We ran TM on MoGaSb (molybdenum gallium antimonide) [I4mm] and found that its formation energy is -0.22 eV/atom.